Simulation summary

NbAs (I4_1md), (110) surface, 7.3-Å-thick slab / DFT (PBE) (remark: doubtful: it includes the strain energy of another functional's geometry) / surface energy σ: 1.86 J m⁻²
InOBr (Pmmn), sheet, 1 layer / PBE+D3(BJ) / average distance from each atom to its closest neighbor: 2.330 Å / thickness d from the bottommost to the topmost atom: 5.957 Å / unit-cell edge length a: 3.652 Å / lattice parameter b: 4.082 Å
ZrNbCN (R3m) / DFT (PBEsol) / average DOS within approximately ±0.4 eV of the Fermi level: 0.332 states/eV per atom
cubic SrF2 (Fm-3m) / DFT (PBEsol) / direction-averaged optical dielectric constant: 2.280 / static refractive index n(0) averaged over directions: 1.510 / optical anisotropy Δn (ne − no): 0.000; vs experiment: electronic permittivity = 2.07 (fluorite, 80 K), refractive index = 1.438 (single crystal, at 589 nm, undoped, refractometer)
NbTaScYO8 (P2) / DFT (PBEsol) / density: 6.195 g/cm^3 / average distance from each atom to its closest neighbor: 1.957 Å / unit-cell edge length a: 4.975 Å / lattice parameter b: 5.608 Å / c-axis length: 5.157 Å / ∠(a, c) of the conventional cell: 93.59 °
Sc2O2Se (I4/mmm), neutral vacant Sc site (VSc), 45-atom supercell, referenced to the pure elements / revPBE (remark: doubtful: it includes the strain energy of another functional's geometry) / formation energy: 7.99 eV
ordered Sn0.5Ge0.5Te (Cm), (010) surface, 8.6-Å-thick slab / LAK (remark: doubtful: it includes the strain energy of another functional's geometry) / surface energy σ: 0.07 J m⁻²
LiAlO2 (P41212), (001) surface, 9.4 Å film / DFT (PBEsol) / average distance from each atom to its closest neighbor: 1.767 Å / z_max − z_min of the slab's atomic positions: 8.039 Å / shortest nearest-neighbor distance: 1.671 Å
rutile MgF2 (P4_2/mnm), (100) surface, 9.4-Å-thick slab / DFT (PBE) / ionization energy: 9.51 eV
cubic NbC, (001) surface, 9.0-Å-thick slab / DFT (PBE) / surface energy σ: 1.41 J m⁻²; vs experiment: NbC (Fm-3m): mean surface energy = 2.35 J/m²
Sn3SSeTe (P3m1), neutral native Se interstitial (Se_i), calculated in a cell of 24 atoms / DFT (r2SCAN) / largest host-atom relaxation distance: 1.227 Å
L10 FePt (P4/mmm), neutral B interstitial, under +1.6% of biaxial strain in the (001) plane, 32-atom cell / DFT (PBE) / largest host-atom relaxation distance: 0.140 Å
Fe2Se3O9 (P6_3/m), neutral vacant Fe site (VFe), calculated in a cell of 28 atoms / DFT (r2SCAN) (remark: not the ground state) / avg. 1NN radial relaxation around the defect (+ outward, − inward): 0.133 Å / largest host-atom relaxation distance: 0.312 Å
Sn3Ni2Pd4 (Amm2) / MACE-MPA-0 (machine-learned potential) / V/N: 16.4 Å^3/atom
TaHf2C3 (I4/mmm) / DFT (PBE) / average DOS within approximately ±0.4 eV of the Fermi level: 0.217 states/eV per atom
Al8TiTa (P2/m) / PET-OMAD-S (machine-learned potential) / G_VRH: 47.03 GPa / E_VRH: 121.5 GPa / largest normal-mode wavenumber at the simulation cell's Brillouin-zone center: 344.9 cm-1 / formation energy referenced to the R-3m phases of TiAl4 and TaAl4: -7.220 meV/atom